Simulation summary

triclinic Hf2Ta5MoC6 (space group P1), Vac_Ta^{0} (site 4 of 5), 28-atom cell by HSE06 → density of electronic states g(E) within roughly 0.4 eV on either side of the Fermi level 0.239 states/eV per atom
hexagonal BaCaRh6Ge4 (space group P6/mmm) by HSE06 → average volume per atom 18 A^3/atom
(110) tetragonal Ti5Rh4Pt surface (space group P4/mmm), 4.1 Å film by r²SCAN → γ_surf 2.0 J/m^2
CaYPt4Sn2 (space group P-6m2), (11-20) surface, 11.3 Å film by HISS (remark: doubtful: it includes the strain energy of another functional's geometry) → γ_surf 1.3 J/m^2
2H-molybdenum disulphide, K_Mo, 1 in 8 by rVV10 → length of lattice vector a 3.295 Å, c-axis length 12.41 Å, average nearest-neighbor distance at the 6-coordinate dopant site 2.775 Å, lattice volume change on a per-atom basis 5.356 %
(001) tetragonal YGe surface (space group I4_1/amd), 21.3 Å film by r²SCAN → γ_surf 1.0 J/m^2
Hf4Ni3Cu (space group Pm) by r²SCAN → length of lattice vector a 5.316 Å, lattice parameter b 4.085 Å, c-axis length 6.475 Å, calculated density 12.20 g/cm³, ⟨dNN⟩ 2.625 Å, mean separation ⟨d⟩ between copper and its 9 closest neighbors 2.683 Å
orthorhombic SrHgSn (space group Cmc2_1), La_Sr, 1 in 8 by r²SCAN → length of lattice vector a 4.931 Å, lattice parameter b 8.552 Å, c-axis length 8.327 Å, average nearest-neighbor distance at the 14-coordinate dopant site 3.616 Å, lattice volume change on a per-atom basis -0.219 %
tetragonal Ti5Co4Pd (space group P4/mmm), Ru_Co (13-fold site), 1 in 16 by BEEF-vdW (remark: doubtful) → net spin magnetic moment per cell 11.65 Bohr magnetons
monoclinic CoNiB2 (space group C2/m) by HSEsol+SOC → density of electronic states g(E) within roughly 0.4 eV on either side of the Fermi level 0.256 states/eV per atom
(001) orthorhombic Ba2PdO3 surface (space group Immm), 19.8 Å film by r²SCAN → γ_surf 0.5 J/m^2
orthorhombic CaO3 (space group Aea2) by PBEsol+D3(BJ) → orientationally averaged effective hole mass (harmonic average) 1.982 mₑ
(100) tetragonal ThP2S6 surface (space group P4_2/m), 13.9 Å film by HISS → calculated Eg 0.0 eV
trigonal IrRu3Cu2 (space group P-3m1) by MACE-MPA-0 (machine-learned potential) → bulk modulus 239 GPa
(100) monoclinic SrLaAgSe3 surface (space group P2_1/m), 7.6 Å film by LDA → ionization energy 5.0 eV
TiAu2Al, (110)-oriented slab, about 9 Å thick, with Ga for the outermost Al by r²SCAN → density of electronic states g(E) within roughly 0.2 eV on either side of the Fermi level 0.544 states/eV per atom, DOS spin polarization near EF 35.37 %, maximum spin magnetic moment on a single atom 1.081 Bohr magnetons
AuAg15In4 (space group P4/mmm), neutral Ag vacancy (site 5 of 6), 40-atom cell by r²SCAN → density of electronic states g(E) within roughly 0.4 eV on either side of the Fermi level 0.302 states/eV per atom
rock-salt scandium monoselenide, Ta_Sc, 1 in 16 by r2SCAN+SOC → density of electronic states g(E) within roughly 0.4 eV on either side of the Fermi level 0.596 states/eV per atom
hexagonal CaIn3 (space group P6_3/mmc) by PBEsol → density of electronic states g(E) within roughly 0.4 eV on either side of the Fermi level 0.497 states/eV per atom
(110) cubic MnAu2Ga surface (space group Fm-3m), 6.7 Å film by r²SCAN → magnetic moment per atom 1.1 μB per atom
tetragonal Y2Sn3Sb (space group I4_1/amd) by HSE12s → density of electronic states g(E) within roughly 0.4 eV on either side of the Fermi level 0.316 states/eV per atom
MnAuAg (space group I4mm) by HSE06 → density of electronic states g(E) within roughly 0.2 eV on either side of the Fermi level 0.295 states/eV per atom, DOS spin polarization near EF -20.92 %, maximum spin magnetic moment on a single atom 4.351 Bohr magnetons
(110) cubic ScZrZn2 surface (space group Fm-3m), 4.7 Å film by r²SCAN → ⟨dNN⟩ 2.729 Å, film thickness measured between the outermost atomic centers 3.110 Å, shortest nearest-neighbor distance 2.577 Å
rhombohedral CaHf4S8 (space group R-3m), Vac_Hf^{0} (site 2 of 2), 26-atom cell by optB88-vdW → density of electronic states g(E) within roughly 0.4 eV on either side of the Fermi level 0.362 states/eV per atom